crystal & symmetry & theory & remark & degree of spin polarisation of a current flowing in the best direction [%] & largest altermagnetic band splitting [eV] & avg. altermagnetic splitting ΔE$_{avg}$ [eV] \\
\hline
V$_{3}$BrF$_{7}$ & P4$_{2}$/mmc & r2SCAN+U & not an altermagnet & 0.00 & 0.00 & 0.000 \\